Calculated properties

Task: estimate the PBEsol result for Ti3MoS2Se6 (P3m1) (fixed W3MoS2Se6 cell).
Answer: calculated E_gap 0.00 eV